At the r2SCAN meta-GGA level, MgAg2K3F9 (space group P4/mmm) shows an unscreened plasma energy of the conduction electrons of 2.34 eV, a lowest unscreened intraband plasma energy over electric-field directions of 0.08 eV, a lowest-energy plasmon of 2.40 eV, a width of the transparent region above the plasmon frequency of 8.25 eV, a plasmonic figure of merit −ε′/ε″ at 633 nm of 1.7 and a total solar absorptance of an opaque surface of 51 %.
At the r2SCAN meta-GGA level, ZnNbTi2 (space group P4/mmm) shows an unscreened plasma energy of the conduction electrons of 3.26 eV, a lowest unscreened intraband plasma energy over electric-field directions of 1.80 eV, a lowest-energy plasmon of 17.79 eV, a total solar absorptance of an opaque surface of 42 %, a luminous transmittance T_lum for a 10 nm thin film of 18 % and a width of the hyperbolic frequency range of 0.00 eV.
At the r2SCAN meta-GGA level, Cu3SeS2 (space group Cmcm) shows an unscreened plasma energy of the conduction electrons of 3.40 eV, a lowest unscreened intraband plasma energy over electric-field directions of 1.23 eV, a lowest-energy plasmon of 1.81 eV, a width of the transparent region above the plasmon frequency of 0.36 eV, a total solar absorptance of an opaque surface of 60 % and a luminous transmittance T_lum for a 10 nm thin film of 64 %.
At the r2SCAN meta-GGA level, ThIr2Zn2 (space group P4/mmm) shows an unscreened plasma energy of the conduction electrons of 4.59 eV, a lowest unscreened intraband plasma energy over electric-field directions of 3.63 eV, a lowest-energy plasmon of 15.26 eV, a total solar absorptance of an opaque surface of 41 %, a luminous transmittance T_lum for a 10 nm thin film of 18 % and a width of the hyperbolic frequency range of 0.00 eV.